First-principles data

## interstitial Si near the interface of SiO2 on Si3N4, 6.6 Å into the amorphous Si3N4 from interface 2, bonded to 4 N at charge +4, bonded to 1 H + 2 N + 1 Si at charge -2
HISS results
remark: one site in one model; a metastable level in HSE06; its rebonding leaves an atom further out short of a bond; the defect moves or rebonds away from this site; not converged with the cell's size; the same calculation in HSE06 missed its lab check
E(+2/+1) − E$_{V}$, with E$_{V}$ of amorphous Si$_{3}$N$_{4}$: 2.63 eV
E(+1/0) − E$_{V}$, with E$_{V}$ of amorphous Si$_{3}$N$_{4}$: 2.33 eV